DFT results

With optB88-vdW//r2SCAN+rVV10, we obtain for the reaction C3H9Si* + H2O → C3H10Si + OH* at a full inhibitor layer of chlorotrimethylsilane (bound by SiMe3Cl → SiC3H9* + Cl*; 2.0 per nm²) on W(110) (clean surface) (1.48 nm² supercell) (remark: r2SCAN+rVV10 missed its lab check on layers' densities and losses; includes a rearrangement of the surface; the products lie above the transition state) an activation barrier relative to the adsorbed state of 0.43 eV. Calculations on polar orthorhombic (Pca21) HfO2 with Mg on 3.12% of the cation sites and compensating vacancies on 1.56% of the O sites ((001) film at 0% biaxial strain, one quasi-random Hf31MgO63 cell, single domain, axis 1 the long one and 3 along the polarization as counted from fluorite) with r2SCAN+rVV10 (remark: not checked against measurements) yield a C<sub>44</sub> of 92 GPa, a C<sub>55</sub> of 90 GPa and a C<sub>66</sub> of 130 GPa.